Q: What does r2SCAN ΔSCF on r2SCAN+rVV10 geometries give for an O atom (in C7H12NOZr; bonded to H and Zr; accepting an H bond from O, donating an H bond to O) of the adsorbed product of the step O-Zr(C5H5)(NMe2)2* + H2O → O-Zr(C5H5)(NMe2)(OH)* + HNMe2 (earlier: ZrCp(NMe2)3 binds at O-H and loses NMe2 as HNMe2) on SiO2(101) (α-cristobalite, single SiOH: 4.9 nm⁻²) (coverage 0.61 per nm²) (remark: not checked against measurements; the product may have lower forms)?
A: The core-level O 1s binding-energy shift (relative to O bonded to 2 H in gaseous H2O) is -2.78 eV, the initial-state part of the O 1s shift (relative to O bonded to 2 H in gaseous H2O) is 0.23 eV and the final-state (screening) part of the O 1s shift (relative to O bonded to 2 H in gaseous H2O) is -3.01 eV.

Task: estimate the PBEsol ΔSCF on r2SCAN geometries result for an interstitial Ag atom (Ag(i)) in monoclinic HfO2 (charge +3, atom: O with 1 Ag at 1.97 Å and 3 Hf at 2.16 to 2.25 Å, 2.0 Å from the defect) (remark: such values missed their lab check).
Answer: core-level O 1s binding-energy shift (relative to the same site in the perfect crystal) 1.45 eV and core-level O 1s binding-energy shift (relative to the mean over O's sites in the perfect crystal) 1.21 eV

Q: What does HSE06 ΔSCF on r2SCAN geometries give for an O atom (neighbours Ga at 1.87 Å (which has 3 O), Ga at 1.90 Å (5 O), Ga at 1.96 Å (5 O); 3.82 Å from the defect) at an O vacancy holding one H (charge -1; as H on metal; the missing O was bonded to 1 In and 2 Ga; nearest metals Ga at 2.0 Å, In at 2.1 Å, Ga at 2.2 Å, Ga at 2.6 Å and Ga at 3.4 Å) in amorphous multicomponent oxide with In, Ga and Zn cations in a mole ratio of 2:3:1 (remark: not checked against measurements; a learned potential made the glass; it may ionize in a larger cell; metals trap two of the electrons, and in HSE06 such forms are almost never as stable as charge +1; without the cell's charged background, about 0.2 eV higher per unit of positive charge)?
A: The core-level O 1s binding-energy shift (relative to its element's mean in the defect-free film) is -0.62 eV.

Task: estimate the LAK ΔSCF on r2SCAN geometries result for an O atom (neighbours Ga at 1.92 Å (which has 5 O), Zn at 1.94 Å (4 O), Zn at 2.08 Å (5 O), In at 2.36 Å (6 O)) in InGaZnO4 (amorphous, quench rate = 270 K/ps) (defect-free, quenched sample 7) (remark: not checked against measurements; a learned potential made the glass).
Answer: core-level O 1s binding-energy shift (relative to its element's mean in the defect-free film) -0.28 eV

Task: estimate the r2SCAN ΔSCF result for an O atom (neighbours Ga at 1.81 Å (which has 4 O), Zn at 2.04 Å (4 O), In at 2.13 Å (5 O)) in amorphous multicomponent oxide with In, Ga and Zn cations in a mole ratio of 1:1:2 (defect-free, quenched sample 2) (remark: not checked against measurements; a learned potential made the glass).
Answer: core-level O 1s binding-energy shift (relative to its element's mean in the defect-free film) -0.44 eV

Q: What does PBEsol ΔSCF on HSE06 geometries give for an O atom (bonded to 2 Ge at 1.74 to 1.75 Å with an angle of 142°; 5.0 Å into the amorphous GeO2 from the interface) in a stack of Ge(001) with an overlayer of GeO2 (model 2) (remark: atoms' shifts narrowly missed their lab check; one small model of the interface)?
A: The core-level O 1s binding-energy shift (relative to the mean line inside the amorphous GeO2) is -0.13 eV, the initial-state part of the O 1s shift (relative to the mean line inside the amorphous GeO2) is -0.09 eV and the final-state (screening) part of the O 1s shift (relative to the mean line inside the amorphous GeO2) is -0.04 eV.

Q: What does r2SCAN ΔSCF give for an O atom (bonded to 1 Mg at 1.96 Å and 2 Hf at 1.96 to 2.06 Å; bonded to the added Mg; 4.2 Å into the monoclinic HfO2(010) from the electrode's outer plane) at Mg on Hf's site (3.2 Å into the monoclinic HfO2(010) from the electrode's outer plane) in a stack of TiN(001)/m-HfO2(010)/TiN(001) stack with 3.7 extra O atoms per nm² (remark: atoms' shifts narrowly missed their lab check; one small model of the interface)?
A: The core-level O 1s binding-energy shift (relative to the same atom without the defect) is -0.48 eV.

Task: estimate the HSE06 ΔSCF on r2SCAN geometries result for an O atom (neighbours In at 2.01 Å (which has 5 O), In at 2.07 Å (5 O), In at 2.08 Å (6 O); 2.83 Å from the defect) at an O vacancy (charge 0; the missing O was bonded to 3 In; nearest metals In at 1.7 Å, In at 1.8 Å, In at 2.2 Å, In at 3.2 Å and Ga at 3.6 Å) in amorphous multicomponent oxide with In, Ga and Zn cations in a mole ratio of 3:1:1 (remark: not checked against measurements; a learned potential made the glass).
Answer: core-level O 1s binding-energy shift (relative to its element's mean in the defect-free film) -0.44 eV

Task: estimate the r2SCAN ΔSCF on HSE06 geometries result for an O atom (bonded to 2 Si at 1.60 to 1.66 Å with an angle of 158°; 3.2 Å from the defect's centre; 0.7 Å into the amorphous SiO2 from the interface) at a Si dangling bond (backed by three Si, a centre of the Pb family) (charge -1; 0.4 Å into the Si from the interface) in a stack of nitrided SiO2 layer on (110)-oriented Si (remark: atoms' shifts narrowly missed their lab check; one small model of the interface).
Answer: core-level O 1s binding-energy shift (relative to the mean line inside the amorphous SiO2 without the defect) -1.45 eV

Task: estimate the r2SCAN ΔSCF result for C on O's site next to Ge on In's site in bixbyite In2O3 (space group Ia-3) (charge +3, on the In site with 6 O at 2.13 to 2.23 Å, atom: O with 1 C at 1.30 Å and 1 In at 2.19 Å, 1.3 Å from the defect) (remark: such values missed their lab check).
Answer: core-level O 1s binding-energy shift (relative to the perfect crystal) 3.86 eV, initial-state part of the O 1s shift (relative to the perfect crystal) 3.29 eV and final-state (screening) part of the O 1s shift (relative to the perfect crystal) 0.57 eV

Q: What does HSE06 ΔSCF on r2SCAN geometries give for an O atom (neighbours In at 2.09 Å (which has 6 O), In at 2.11 Å (6 O), In at 2.24 Å (5 O), In at 2.26 Å (6 O); 3.19 Å from the defect) at an O vacancy (charge +2; the missing O was bonded to 1 In and 2 Ga; nearest metals Ga at 1.9 Å, In at 2.5 Å, Ga at 2.7 Å, In at 3.4 Å and Ga at 3.5 Å) in amorphous indium-gallium oxide (1:1 In:Ga) (remark: not checked against measurements; a learned potential made the glass; includes a lasting rearrangement of the glass; without the cell's charged background, about 0.2 eV higher per unit of positive charge)?
A: The core-level O 1s binding-energy shift (relative to its element's mean in the defect-free film) is 0.09 eV.

Task: estimate the HSE06 ΔSCF on r2SCAN geometries result for an O atom (neighbours Ga at 1.77 Å (which has 3 O), Zn at 1.96 Å (4 O), Zn at 2.02 Å (4 O); 1.86 Å from the defect) at an O vacancy (charge +2; the missing O was bonded to 1 Ga and 2 Zn; nearest metals Zn at 2.0 Å, Ga at 2.0 Å, Zn at 2.5 Å, Zn at 3.2 Å and Ga at 3.2 Å) in amorphous gallium-zinc oxide (1:5 Ga:Zn) (remark: not checked against measurements; a learned potential made the glass; without the cell's charged background, about 0.2 eV higher per unit of positive charge).
Answer: core-level O 1s binding-energy shift (relative to its element's mean in the defect-free film) 0.78 eV